Calculated properties

FrBeF<sub>3</sub> (space group Pnma, orthorhombic) | r2SCAN | m*<sub>h</sub>,b: 3.4 mₑ | hole effective mass along the a axis: 7.7 mₑ | m<sub>h</sub>* along c: 24 mₑ
KCo<sub>4</sub>(PO<sub>4</sub>)<sub>3</sub> (space group Pnnm, orthorhombic) | r2SCAN+U | m<sub>h</sub>* along c: 6.2 mₑ | hole effective mass along the a axis: 42 mₑ
Rb<sub>3</sub>WF<sub>7</sub> (space group P4/mbm, tetragonal) | r2SCAN+U | m<sub>h</sub>* along c: 6.0 mₑ
C<sub>7</sub>H<sub>6</sub>N<sub>2</sub>S (space group P2<sub>1</sub>/m, monoclinic) | r2SCAN+rVV10 | hole mass along an axis tilted 3° from [10−1]: 2.6 mₑ | hole mass along an axis tilted 25° from [101]: 9.6 mₑ | m*<sub>h</sub>,b: 12 mₑ